{"formula": "Pt2Cu13", "sg": "P-1", "case": "(010) surface, 10.7 Å film", "xc": "rev-vdW-DF2", "remark": "doubtful: it includes the strain energy of another functional's geometry", "surface energy [J/m2]": 2.03}
{"formula": "Pb3CdSeTe3(010)", "sg": "Amm2", "case": "8.8-Å-thick slab", "xc": "DFT-HSE06", "surface energy [J/m2]": 0.23}
{"formula": "Hf3N2(10-11)", "sg": "R-3c", "case": "4.6-Å-thick slab", "xc": "DFT-PBEsol", "surface energy [J/m2]": 2.45}
{"formula": "Ta4C2N(11-20)", "sg": "R-3m", "case": "4.7-Å-thick slab", "xc": "MACE-MPA-0 (machine-learned potential)", "surface energy [J/m2]": 2.71}